Computed values

LiCuAsP3 in No. 2 by r2SCAN+rVV10 => mass per unit volume 3.79 g/cm³, decomposition energy ΔEd (compound minus competing phases) 4 meV atom⁻¹, cohesive energy 3.54 eV per atom
La2Cd17 in No. 166 by r2SCAN => mass per unit volume 8.39 g/cm³, decomposition energy ΔEd (compound minus competing phases) 3 meV atom⁻¹, cohesive energy 1.60 eV per atom, density of states at the Fermi level 0.28 per eV per atom
vulcanite CuTe in Pmmn by optB86b-vdW => mass per unit volume 7.03 g/cm³, decomposition energy ΔEd (compound minus competing phases) -5 meV atom⁻¹, density of states at the Fermi level 0.38 per eV per atom [experiment: density 7.1 g/cm³ (vulcanite, calculated from X-ray cell)]
Zn2Ge5N8 in No. 11 by r2SCAN => mass per unit volume 5.73 g/cm³, cohesive energy 4.22 eV per atom
KNaBa2Mg2Ga2Se8 in P-4 by r2SCAN => mass per unit volume 4.23 g/cm³, decomposition energy ΔEd (compound minus competing phases) 48 meV atom⁻¹, cohesive energy 3.68 eV per atom
ordered Sr1.5Ca1.5Sn0.5Ge0.5S4 in No. 160 by r2SCAN+rVV10 => mass per unit volume 3.47 g/cm³, decomposition energy ΔEd (compound minus competing phases) 31 meV atom⁻¹, cohesive energy 4.74 eV per atom
Ta3WS8 in No. 44 by vdW-DF-cx => mass per unit volume 7.39 g/cm³, decomposition energy ΔEd (compound minus competing phases) 8 meV atom⁻¹, density of states at the Fermi level 0.57 per eV per atom
LaThAs2 in No. 123 by r2SCAN+rVV10 => mass per unit volume 7.74 g/cm³, decomposition energy ΔEd (compound minus competing phases) 12 meV atom⁻¹, cohesive energy 5.89 eV per atom, density of states at the Fermi level 0.39 per eV per atom
ZrBr2 (zirconium(II) bromide) in No. 194 by r2SCAN+D4 => mass per unit volume 5.47 g/cm³, decomposition energy ΔEd (compound minus competing phases) -50 meV atom⁻¹ [experiment: ZrBr2 (phase not stated): density 5 g/cm³]
Li4CaC18As in P3m1 by r2SCAN => mass per unit volume 2.44 g/cm³, decomposition energy ΔEd (compound minus competing phases) 16 meV atom⁻¹, cohesive energy 6.34 eV per atom, density of states at the Fermi level 0.14 per eV per atom
Zr2Co2SnTe in No. 160 by r2SCAN+rVV10 => mass per unit volume 8.17 g/cm³, decomposition energy ΔEd (compound minus competing phases) 16 meV atom⁻¹, cohesive energy 5.31 eV per atom
LuNi2Cu2Al in No. 65 by r2SCAN => mass per unit volume 8.79 g/cm³, decomposition energy ΔEd (compound minus competing phases) 24 meV atom⁻¹, cohesive energy 4.57 eV per atom, density of states at the Fermi level 0.48 per eV per atom